cubic Al2Au (No. 225), substitutional Ga on the Al site, element-rich limits at μ_i = μ_i(pure element) or where a vacancy formation energy reaches zero, other compounds neglected / RPBE on r²SCAN geometries (remark: not checked against measurements) / solution energy of Ga under Au-rich conditions, relative to bulk Ga -0.28 eV / solution energy of Ga under Al-rich conditions, relative to bulk Ga 0.35 eV
MoC (P-6m2), Be on Mo's site, rich limits set by the pure elements or spontaneous vacancies, ignoring other compounds / PBEsol on r²SCAN geometries (remark: not checked against measurements) / solution energy of Be under Mo-rich conditions, relative to bulk Be 4.20 eV / solution energy of Be under C-rich conditions, relative to bulk Be 3.75 eV
hexagonal TaN (No. 189), S interstitial, S at its most stable position, relative to S2 gas / PBEsol on rescaled r²SCAN geometries (remark: not checked against measurements; the small cell strains the interstitial, raising its energy) / heat of solution without zero-point correction 3.52 eV / dissolution energy with r2SCAN zero-point correction 3.59 eV
zinc interstitial in amorphous MgSiO3, q = +1, E_F = E_g/2 above the VBM, average of the lowest-energy sites of all cells / r2SCAN meta-GGA (remark: not checked against measurements; a learned potential made the glass) / insertion energy relative to bulk Zn 0.74 eV / solution energy referenced to the isolated Zn atom -0.74 eV
Ta2AlC (P63/mmc), K on Ta's site / optB86b-vdW on r²SCAN geometries (remark: not checked against measurements) / solution energy of K relative to bulk K and bulk Ta 5.53 eV
germanium interstitial in amorphous Ru80P20, initial guess: largest voids, structure relaxed, mean across sites / r2SCAN meta-GGA (remark: not checked against measurements; a learned potential made the glass) / insertion energy relative to bulk Ge 0.25 eV
OsAl (Pm-3m), Ir on Os's site / r2SCAN meta-GGA (remark: not checked against measurements) / solution energy of Ir relative to bulk Ir and bulk Os -1.34 eV
a-ZrSiO4, one triplet O2 molecule, most favorable site in one cell, center to nearest glass atom 2.66 Å before insertion, shortest contact after insertion 2.78 Å for O–O / r²SCAN on r²SCAN+rVV10 geometries (remark: not checked against measurements; a learned potential made the glass; bonds of the glass change; the search can miss sites where the gas takes an electron or reacts) / incorporation energy E_inc (free-gas reference, negative means bound) 0.11 eV
extra iridium atom in organosilicate glass (SiCOH) with one methyl group per three Si, q = +2, E_F = E_g/2 above the VBM, average of the lowest-energy sites of all cells / DD-PBE0 on r²SCAN geometries (remark: not checked against measurements; the glass is a bond-switching model; this method may prefer other sites) / solution energy referenced to the isolated Ir atom 0.56 eV
orthorhombic TiSi2 (No. 63), substitutional Ni on the Si site, most stable of the symmetry-inequivalent sites / optB86b-vdW on r²SCAN geometries (remark: not checked against measurements) / solution energy of Ni relative to bulk Ni and bulk Si -0.57 eV
cubic W (No. 223), Zn at a substitutional site, most stable of the symmetry-inequivalent sites / r2SCAN meta-GGA (remark: not checked against measurements) / heat of solution of Zn from bulk zinc 1.06 eV
ZrB2 (P6/mmm), Pd on Zr's site / optB86b-vdW on r²SCAN geometries (remark: not checked against measurements; may not be converged with the cell's size) / solution energy of Pd relative to bulk Pd and bulk Zr 5.01 eV